According to PBE, the (0001) facet of Zn₃Mn (No. 194) (8.7 Å thick) (remark: doubtful) has a density of states within about 0.2 eV of the Fermi level of 0.456 states/eV per atom and a spin polarisation near the Fermi level of -4.31 %. At the PBE level, Fe₂KAs₂ (No. 139) shows a density of states within about 0.2 eV of the Fermi level of 0.806 states/eV per atom, a spin polarisation near the Fermi level of -63.90 % and a largest spin moment on one atom of 0.903 μB. According to PBE, a (110)-oriented film of RuSc (with a thickness of about 9 Å) (remark: doubtful: the average over energy may be far from the value at the Fermi level itself, and can even change the other way) has a density of states within about 0.2 eV of the Fermi level of 0.925 states/eV per atom. At the LDA level, CsCl-type CuY shows a density of states within about 0.2 eV of the Fermi level of 0.586 states/eV per atom and a mean Fermi velocity of 5.806 10⁵ m/s. At the LDA level, the (110) facet of LaO (No. 225) (10.8 Å thick) shows a density of states within about 0.2 eV of the Fermi level of 0.593 states/eV per atom. According to PBE, the (0001) facet of Nb₃Te₄ (No. 176) (5.5 Å thick) has a density of states within about 0.2 eV of the Fermi level of 0.597 states/eV per atom. According to WC, the (111) surface of Ba (Fm-3m) (14.3 Å film) (remark: doubtful) has a density of states within about 0.2 eV of the Fermi level of 1.912 states/eV per atom. According to LDA, the (001) surface of PdCu3As2 (P-4m2) (5.9 Å film) has a density of states within about 0.2 eV of the Fermi level of 0.700 states/eV per atom.